Computed values

[DFT-r2SCAN] Ni6ZnSb in P-6m2, (0001) surface: surface energy = 1.66 J m⁻²